Computed values

formula & space group & system & theory & remark & result \\
\hline
tetragonal Al$_2$Lu$_6$CO & P4/mmm, tetragonal & superlattice with 1/1 periodicity & DFT (PBEsol) & - & N(E) within ~0.4 eV of E$_F$ 0.441 states/eV per atom; isotropic shear modulus μ (Hill approximation) 71.99 GPa; VRH Young's modulus 172.9 GPa; Poisson's ratio (Voigt–Reuss–Hill average) 0.201; v$_L$ (polycrystal) 4.489 km s⁻¹; aggregate shear-wave velocity V$_S$ 2.746 km s⁻¹ \\
AlB2-type yttrium diboride & - & - & DFT (PBEsol) & - & N(E) within ~0.4 eV of E$_F$ 0.350 states/eV per atom; isotropic shear modulus μ (Hill approximation) 160.2 GPa; VRH Young's modulus 367.4 GPa; C$_{11}$ 382.1 GPa; C$_{12}$ 47.53 GPa; C$_{13}$ 87.68 GPa \\
rhombohedral Co$_2$Ru$_3$Os$_3$Sc$_4$ & R-3m, rhombohedral & superlattice with 1/1 periodicity & HSE06 hybrid DFT & doubtful: the cells may be in different spin or electronic states, so their differences needn't come from the stated change & N(E) within ~0.4 eV of E$_F$ 0.482 states/eV per atom; spin polarisation of the electronic states near the Fermi level -21.46 %; largest single-site spin moment (m$_{max}$) 1.871 μB \\
VRuCoPt & Pmmm & - & r2SCAN meta-GGA & - & N(E) within ~0.4 eV of E$_F$ 0.742 states/eV per atom \\
Ag3Al & Pmmn & - & r2SCAN meta-GGA & - & N(E) within ~0.4 eV of E$_F$ 0.294 states/eV per atom \\
Na2TiCrSe4 & P2/m & - & DFT (PBEsol) & - & N(E) within ~0.4 eV of E$_F$ 0.434 states/eV per atom; spin polarisation of the electronic states near the Fermi level 66.35 %; largest single-site spin moment (m$_{max}$) 2.908 μB \\
Ti2TaNbC3 & Cm & 1 + 1 superlattice & r2SCAN meta-GGA & - & N(E) within ~0.4 eV of E$_F$ 0.362 states/eV per atom \\
HfRu2Cu & P4/mmm & - & WC & - & N(E) within ~0.4 eV of E$_F$ 1.068 states/eV per atom \\
Ti3Ta & Pmmn & - & TASK & - & N(E) within ~0.4 eV of E$_F$ 1.103 states/eV per atom \\
Al$_{2}$GaInMn$_{4}$ & P4/mmm, #123 & 2/2 superlattice & rVV10 & - & N(E) within ~0.4 eV of E$_F$ 0.593 states/eV per atom; spin polarisation of the electronic states near the Fermi level -36.39 %; largest single-site spin moment (m$_{max}$) 2.642 μB; E$_{MAE}$ (easy axis > 0) 0.197 meV per atom; magnetocrystalline anisotropy energy density (positive for an easy axis) 2.211 MJ/m³; M$_{orb}$ for the most magnetic atomic species 0.025 μB \\
rhombohedral MnAsTe$_2$ & R-3m, rhombohedral & superlattice with 1/1 periodicity & r2SCAN meta-GGA & - & N(E) within ~0.4 eV of E$_F$ 0.604 states/eV per atom; spin polarisation of the electronic states near the Fermi level -44.05 %; largest single-site spin moment (m$_{max}$) 4.142 μB \\
Nb$_{2}$Ti$_{2}$MoWCo$_{2}$ & P4mm & 1/1 superlattice & DFT-LDA & - & N(E) within ~0.4 eV of E$_F$ 0.922 states/eV per atom \\
cubic Tl$_6$Zr & Fm-3m, cubic & - & HSE06 hybrid DFT & - & N(E) within ~0.4 eV of E$_F$ 0.472 states/eV per atom \\
Ba3PtPd4Au4 & P2 & 2 + 2 superlattice & r2SCAN meta-GGA & - & N(E) within ~0.4 eV of E$_F$ 0.292 states/eV per atom \\
orthorhombic BiNiRhSrSb & Pma2, orthorhombic & superlattice with 2/2 periodicity & r2SCAN meta-GGA & - & N(E) within ~0.4 eV of E$_F$ 0.588 states/eV per atom \\
tetragonal InHfN$_2$ & P4/mmm, tetragonal & superlattice with 1/1 periodicity & SCAN & - & N(E) within ~0.4 eV of E$_F$ 0.261 states/eV per atom \\
cubic InCdZr$_6$ & Pm-3, cubic & superlattice with 1/1 periodicity & HSE12 & doubtful: the average over energy may be far from the value at the Fermi level itself, and can even change the other way & N(E) within ~0.4 eV of E$_F$ 0.524 states/eV per atom \\
monoclinic Zr$_2$ScLaP$_4$ & P2$_1$/m, monoclinic & superlattice with 2/2 periodicity & DFT (PBEsol) & - & N(E) within ~0.4 eV of E$_F$ 0.346 states/eV per atom \\
orthorhombic NiLaGe$_2$ & Cmcm, orthorhombic & - & HSE06 hybrid DFT & - & N(E) within ~0.4 eV of E$_F$ 0.330 states/eV per atom \\
3R-niobium diselenide & - & - & r2SCAN+D3(BJ) & - & N(E) within ~0.4 eV of E$_F$ 0.712 states/eV per atom \\
orthorhombic Ir$_5$WTi$_6$ & Cmmm, orthorhombic & - & PBEsol+SOC & - & N(E) within ~0.4 eV of E$_F$ 0.876 states/eV per atom \\
orthorhombic AlZr$_2$ & Cmcm, orthorhombic & - & r2SCAN+SOC & - & N(E) within ~0.4 eV of E$_F$ 0.848 states/eV per atom \\
η-AuSn4 & Ccce & - & DFT (PBEsol) & - & N(E) within ~0.4 eV of E$_F$ 0.431 states/eV per atom \\
Cr3Si-type SnMo$_3$ & - & - & HLE17 & - & N(E) within ~0.4 eV of E$_F$ 0.629 states/eV per atom \\